Calculated properties

## BaPdSr3 (I4mm)
r2SCAN+rVV10 results
compression modulus: 15 GPa

## Mg6Cu16Si7 (Fm-3m)
r2SCAN results
compression modulus: 123 GPa

## Ba2MgO6Rh (Fm-3m)
r2SCAN results
compression modulus: 130 GPa

## AgS2Y (Pnma)
r2SCAN results
compression modulus: 78 GPa

## MnV2S6 (C2/m)
r2SCAN+rVV10 results
compression modulus: 43 GPa

## Ag4CuZn5 (P4/mmm)
r2SCAN results
compression modulus: 112 GPa

## As4Ca2Co3 (P-4m2)
r2SCAN results
compression modulus: 90 GPa

## Ga2OY4 (P21/m)
r2SCAN results
compression modulus: 62 GPa

## PtSi (P63/mmc)
r2SCAN results
compression modulus: 198 GPa

## As2BaCu2La (P-3m1)
r2SCAN results
compression modulus: 73 GPa

## OSr2Te (Cmcm)
r2SCAN+rVV10 results
compression modulus: 45 GPa

## Ni6Zn2Zr3 (Im-3m)
r2SCAN results
compression modulus: 153 GPa

## AgPt4Sr (F-43m)
r2SCAN results
compression modulus: 153 GPa

## MgSe3Si (P21/c)
r2SCAN+rVV10 results
compression modulus: 25 GPa

## Ga4Pd5Sr2 (Fmmm)
r2SCAN results
compression modulus: 88 GPa

## FeIr2MnTa2Zn2 (P-4m2)
r2SCAN results
compression modulus: 198 GPa

## AlSc7 (Fm-3m)
r2SCAN results
compression modulus: 59 GPa

## Sc6Pt5Al (P2/m)
r2SCAN results
compression modulus: 128 GPa

## CaP3Rh6Si (P-6m2)
r2SCAN results
compression modulus: 212 GPa

## Ru2TiV (Fm-3m)
r2SCAN results
compression modulus: 240 GPa

## NiRh4 (R-3m)
r2SCAN results
compression modulus: 262 GPa

## IrNiSn4 (P4/mmm)
r2SCAN results
compression modulus: 111 GPa

## CaGe2MgPd2 (P-3m1)
r2SCAN results
compression modulus: 80 GPa

## Nb3Ni6Ta4 (R-3m)
r2SCAN results
compression modulus: 223 GPa